Simulation summary

P63/m PrBr3(10-11) on F-43m GaAs(100), fit 4
functional: r2SCAN+rVV10
work of separation: 0.270 J/m^2
minimum interfacial distance: 2.63 angstrom
interface dipole potential step ΔV: 0.105 eV

NiSi (111)/TiC (100) junction
functional: r2SCAN+rVV10
work of separation: 2.86 J/m^2
minimum interfacial distance: 1.87 angstrom
contact potential V_c: -0.118 eV

Y2SiO5 (11-1) on a CaCO3 (10-14) substrate
functional: r2SCAN+rVV10 with HSE06 band edges
valence-band offset (Y2SiO5 minus CaCO3): 0.0992 eV
conduction-band offset (Y2SiO5 minus CaCO3): -0.474 eV

BaCu2Se2 (001)/BaTe3 (101) junction
functional: r2SCAN+rVV10
work of separation: 0.986 J/m^2
minimum interfacial distance: 2.54 angstrom
interface dipole potential step ΔV: 1.05 eV

monolayer WSSe (S side down) on Co(10-10)
functional: r2SCAN+rVV10 with HSE06 band edges
remark: this method failed a lab check: a barrier's change between two contacts, against spectra
n-type Schottky barrier height: 0.546 eV
p-type Schottky barrier height: 1.38 eV

InOCl on WTeSe
functional: r2SCAN+rVV10
interlayer binding energy: 11.9 meV Å⁻²
interlayer distance: 3.37 angstrom
potential step due to the interface dipole: 0.0116 eV

Y2O3 (110) with a Cr (110) overlayer
functional: r2SCAN+rVV10
remark: this method failed a lab check: a work of adhesion's change between two substrates
work of separation: 1.39 J/m^2
adhesion work (no more than twice the surface energy of the metal): 1.39 J/m^2
equilibrium contact angle: 124 deg

I-42d ZnCN2(110) on P-4m2 Ga2AsP(100) [zincblende (110)]
functional: r2SCAN+rVV10
work of separation: 0.544 J/m^2
minimum interfacial distance: 2.03 angstrom
interface dipole potential step ΔV: 0.231 eV

TiSi2 (010) (Cmcm)/Nb3Te (100) junction, lattice match 3
functional: r2SCAN+rVV10
work of separation: 3.22 J/m^2
minimum interfacial distance: 2.40 angstrom
contact potential V_c: 0.453 eV

Ca3GeO (110) on a hexagonal BN (0001) substrate
functional: r2SCAN+rVV10 with HSE06 band edges
valence-band offset (Ca3GeO minus BN): 3.64 eV
conduction-band offset (Ca3GeO minus BN): -1.27 eV

Bi2OS2 (001)/PbSe (100) junction
functional: r2SCAN+rVV10
work of separation: 0.394 J/m^2
minimum interfacial distance: 3.26 angstrom
interface dipole potential step ΔV: 0.125 eV

Ca2Ge (001)/GaAs (111)B junction
functional: r2SCAN+rVV10
work of separation: 1.64 J/m^2
minimum interfacial distance: 2.48 angstrom
interface dipole potential step ΔV: -1.59 eV

CuTa on amorphous ZrO2
functional: DFT-r2SCAN
remark: a learned potential made the glass; this method failed a lab check: effective work function on HfO₂
Φ_m,eff: 3.97 eV

Cc Cu2SiSe3(010) on Pnma MoO3(100)
functional: r2SCAN+rVV10 with HSE06 band edges
valence-band offset (Cu2SiSe3 minus MoO3): 2.47 eV
conduction-band offset (Cu2SiSe3 minus MoO3): 0.685 eV

HoS (100)/Gd3NbO7 (010) junction
functional: r2SCAN+rVV10
remark: this method failed a lab check: work of separation
work of separation: 0.895 J/m^2

Hf3Ge2 (100)/MoB2 (10-11) junction, lattice match 3
functional: r2SCAN+rVV10
work of separation: 4.17 J/m^2
minimum interfacial distance: 2.17 angstrom
contact potential V_c: -1.61 eV